Calculated properties

* amorphous InGaZnO4 (cooled at 3 K/ps), O atom (bonded to 1 In, 1 Ga and 1 Zn; 3.39 Å from the defect) at interstitial H (charge +1; as a hydroxyl; nearest metals Zn at 2.3 Å, In at 2.7 Å, In at 2.7 Å, In at 2.8 Å and Zn at 3.0 Å): DFT-r2SCAN (remark: such values missed their lab check; a learned potential made the glass; the sign means little, as η is near 1) C_Q(¹⁷O) -2.72 MHz, electric-field-gradient (EFG) asymmetry η 0.98